[r2SCAN+rVV10] orthorhombic CrSeI in Cmcm, orthorhombic: site moments (Cr) = 2.93 μB, site moments (Se) = -0.15 μB, site moments (I) = -0.03 μB
[r2SCAN+rVV10] Ba6PdN in C2/m: site moments (N) = 0.05 μB
[r²SCAN] hexagonal Mn3Sr4Ge3O15 in P63/m, hexagonal: site moments (Mn) = 3.08 μB